Computed values

Formula	Space group	System	Functional	Remark	Result
Cd2STe	P-4m2	+1.5% biaxial strain in the (110) plane, other dimensions held	GGA-PBE	-	energy relative to the unstrained structure 3.100 meV per atom; mean in-plane stress σ∥ (positive = tensile) 1.284 GPa
WRe3O12	Pmm2	+1.6% uniaxial strain parallel to [100]	rVV10	-	energy relative to the unstrained structure 2.450 meV per atom; σ_uniaxial (tensile > 0) 3.674 GPa
VCrCl6	-	two-dimensional (2D) nanosheet, uniaxial ΔL/L0 = +0.5% along the in-plane direction orthogonal to a shortest lattice vector	GGA-PBEsol	doubtful: the cells may differ in a second way, such as a distortion that only some of them made, so their differences needn't come from the stated change	energy relative to the unstrained structure -0.354 meV per atom; uniaxial stress as force per unit width (positive for tension) 0.249 N/m
Ba2ZrPbO6	Fm-3m	-0.75% biaxial strain in the (111) plane	r²SCAN	-	energy relative to the unstrained structure 1.650 meV per atom; mean in-plane stress σ∥ (positive = tensile) -2.062 GPa
ordered Si0.5Ge0.5	R-3m	under uniaxial strain of +1.5% in the [0001] direction, other dimensions fixed	GFN1-xTB (tight binding)	-	energy relative to the unstrained structure 2.207 meV per atom; σ_uniaxial (tensile > 0) 1.981 GPa
In3ScO6	R3	biaxially strained by -2.25% in the (0001) plane, cell otherwise fixed	GGA-PBEsol	-	energy relative to the unstrained structure 19.46 meV per atom; mean in-plane stress σ∥ (positive = tensile) -11.09 GPa
MoSSe	-	two-dimensional (2D) nanosheet, under an in-plane biaxial strain of +3%	Stillinger-Weber (force field)	-	energy relative to the unstrained structure 20.11 meV per atom; average in-plane stress (tensile positive) 3.333 N/m
Se	P3_121	(0001) plane strained biaxially by -1.5%	r²SCAN+D3(BJ)	doubtful: it relaxed to a cell whose proportions differ from the given one's by over 8%	energy relative to the unstrained structure 1.062 meV per atom; mean in-plane stress σ∥ (positive = tensile) -0.326 GPa
Ga3Al2PAs4	R3m	-2% uniaxial strain parallel to [0001]	GGA-PBE	-	energy relative to the unstrained structure 3.807 meV per atom; σ_uniaxial (tensile > 0) -2.587 GPa
ordered Mg0.25Zn0.75O	Pm	(010) plane strained biaxially by +1.5%	rigid-ion Morse (force field)	-	energy relative to the unstrained structure 3.590 meV per atom; mean in-plane stress σ∥ (positive = tensile) 3.288 GPa
trigonal Ge2Sb2Te5	-	(0001) plane strained biaxially by -1.6%	DFT-LDA	-	energy relative to the unstrained structure 4.019 meV per atom; mean in-plane stress σ∥ (positive = tensile) -1.337 GPa
RbAuO2	Cmcm	(001) plane strained biaxially by +1.6%	revPBE	-	energy relative to the unstrained structure 1.867 meV per atom; mean in-plane stress σ∥ (positive = tensile) 0.720 GPa
SnPb2Si3Ge6	P31m	(0001) plane strained biaxially by -2.4%	GGA-PBEsol	doubtful	energy relative to the unstrained structure 13.21 meV per atom
YSc2AlN4	Cm	(100) plane strained biaxially by -0.75%	GGA-PBEsol	-	energy relative to the unstrained structure 1.853 meV per atom; mean in-plane stress σ∥ (positive = tensile) -3.277 GPa
NbW2MoSe8	Pmm2	+2% uniaxial strain along [001], other dimensions held	rev-vdW-DF2	-	energy relative to the unstrained structure 4.271 meV per atom; σ_uniaxial (tensile > 0) 3.264 GPa
K2TaNbO6	Pm	(001) plane strained biaxially by -3%	PET-MAD-S 1.6+D3(BJ) (machine-learned potential)	-	energy relative to the unstrained structure 20.25 meV per atom; mean in-plane stress σ∥ (positive = tensile) -8.873 GPa
cubic BaZrO3	Pm-3m	biaxially strained by +1.5% in the (001) plane, cell otherwise fixed	CHGNet 0.3.0 (machine-learned potential)	-	energy relative to the unstrained structure 7.830 meV per atom; mean in-plane stress σ∥ (positive = tensile) 5.219 GPa
Li2InSb	P4/mmm	(001) plane strained biaxially by +0.8%	PET-OMat-S (machine-learned potential)	-	energy relative to the unstrained structure 0.602 meV per atom; mean in-plane stress σ∥ (positive = tensile) 0.549 GPa
Sr2TiN2Br2	I4/mmm	-1.6% uniaxial strain parallel to [001]	GGA-PBE	-	energy relative to the unstrained structure 0.145 meV per atom; σ_uniaxial (tensile > 0) -0.149 GPa
Co5Cu	P-3m1	(0001) plane strained biaxially by -0.8%	MEAM (force field)	-	energy relative to the unstrained structure 1.611 meV per atom; mean in-plane stress σ∥ (positive = tensile) -2.929 GPa
MnS	I-4m2	-0.75% biaxial strain in the (001) plane	PET-OMat-S (machine-learned potential)	doubtful	energy relative to the unstrained structure 0.358 meV per atom; mean in-plane stress σ∥ (positive = tensile) -0.345 GPa
TiSn2S5Se	P3m1	+2.25% uniaxial strain parallel to [0001]	rev-vdW-DF2	-	energy relative to the unstrained structure 0.699 meV per atom; σ_uniaxial (tensile > 0) 0.560 GPa
ordered Hf0.375Ti0.625N	Pmmm	+1.6% uniaxial strain parallel to [100]	PET-OMAD-S (machine-learned potential)	-	energy relative to the unstrained structure 4.132 meV per atom; σ_uniaxial (tensile > 0) 7.910 GPa
ordered AlSb0.25As0.75	P-43m	(001) plane strained biaxially by +1.5%	r²SCAN	-	energy relative to the unstrained structure 3.663 meV per atom; mean in-plane stress σ∥ (positive = tensile) 1.575 GPa
ordered Sn0.25Si0.25Ge0.5	I-42d	(001) plane strained biaxially by -1%	PET-MAD-S 1.6 (machine-learned potential)	-	energy relative to the unstrained structure 1.588 meV per atom; mean in-plane stress σ∥ (positive = tensile) -1.038 GPa
In2AlAs3	Pm	under uniaxial strain of +2.4% in the [100] direction, other dimensions fixed	MACE-MPA-0 (machine-learned potential)	-	energy relative to the unstrained structure 4.671 meV per atom; σ_uniaxial (tensile > 0) 2.232 GPa
ZrN	P6_3/mmc	(0001) plane strained biaxially by +1.5%	PET-MAD-S 1.6 (machine-learned potential)	-	energy relative to the unstrained structure 8.575 meV per atom; mean in-plane stress σ∥ (positive = tensile) 7.360 GPa
ordered Sn0.5Ge0.5O2	Cmmm	under uniaxial strain of +2.4% in the [010] direction, other dimensions fixed	PBE+D3	-	energy relative to the unstrained structure 7.154 meV per atom; σ_uniaxial (tensile > 0) 8.186 GPa
In2GaP3	P3m1	biaxially strained by +2% in the (0001) plane, cell otherwise fixed	GGA-PBE	-	energy relative to the unstrained structure 8.397 meV per atom; mean in-plane stress σ∥ (positive = tensile) 2.801 GPa
ordered Hf0.5Zr0.5O2	Pc	(001) plane strained biaxially by -3%	GGA-PBE	-	energy relative to the unstrained structure 26.93 meV per atom; mean in-plane stress σ∥ (positive = tensile) -12.09 GPa
ilmenite-type AgBiO3	-	+2.4% uniaxial strain parallel to [0001]	PET-OMat-S (machine-learned potential)	-	energy relative to the unstrained structure 1.516 meV per atom; σ_uniaxial (tensile > 0) 1.299 GPa
FeNi7	Cmmm	+2.4% uniaxial strain along [001]	EAM (force field)	-	energy relative to the unstrained structure 3.657 meV per atom; σ_uniaxial (tensile > 0) 4.223 GPa